At the HSE06 level, the (101̄0) face of Y₃Pd₂Sn₃ (P6̄2m) (6.5 Å film) shows a work function of 3.7 eV. At the GGA-PBEsol level, the (0001) face of Cr₃C₂ (R3̄c) (9.1 Å film) shows a work function of 5.7 eV. At the r²SCAN level, the (112̄0) face of Ru₃Rh₃Co (R3m) (5.3 Å film) shows a work function of 4.6 eV. According to MGGAC, the (110) surface of TaNi2Al (Fm-3m) (8.4 Å film) has a work function of 4.6 eV.